BLYP run on NiAlIn (F-43m) finished: Γ-point frequency of the computational cell's topmost phonon branch = 223.8 cm^-1, ΔE_mix vs. Fm-3m NiIn2 and Fm-3m NiAl2 = 78.01 meV per atom